DFT results

1. MgZn4Te2Se3 (space group P1): LDA (remark: doubtful: it includes the strain energy of another functional's geometry) energy of mixing ΔE_mix (reference states: MgZn4Se5 and MgZn4Te5, both in space group I-4) 18.79 meV per atom
2. MgZn4Te3Se2 (space group P1): optB88-vdW (remark: doubtful: it includes the strain energy of another functional's geometry) energy of mixing ΔE_mix (reference states: MgZn4Se5 and MgZn4Te5, both in space group I-4) 19.39 meV per atom